{"compound": "NH2NH adsorbed on the (10-15) face of ruthenium with an existing adlayer of 1.8 acac/nm²", "system": "1.69 nm² cell, acac: acetylacetonate", "method": "r2SCAN+rVV10//rev-vdW-DF2", "remark": "the same calculation in rev-vdW-DF2 missed its lab check on clean surfaces; the clean surface's cell may differ in width", "ΔE_ads relative to the clean surface (positive = weaker adsorption) [eV]": -0.20}